Computed values

- Hf<sub>2</sub>VS<sub>6</sub> (space group R-3), under biaxial strain of -3% in the (0001) plane: rev-vdW-DF2 theoretical band gap 0.00 eV
- PbNiC<sub>2</sub>O<sub>6</sub> (space group R-3m), at p = 7.5 GPa: DFT-HSE06 (remark: doubtful) hole mass (harmonic mean over directions) 1.526 m_e
- ZrCu<sub>4</sub>Mg (space group F-43m): DFT-HSE06 theoretical band gap 0.00 eV
- Hf<sub>5</sub>ZrRh<sub>4</sub> (space group P4/mmm): PET-OMat-S (machine-learned potential) shear modulus (Hill average) 39.10 GPa, Young's modulus (Hill average) 107.9 GPa, elastic constant C11 185.6 GPa, elastic constant C12 159.7 GPa, elastic constant C13 113.1 GPa, elastic constant C33 202.7 GPa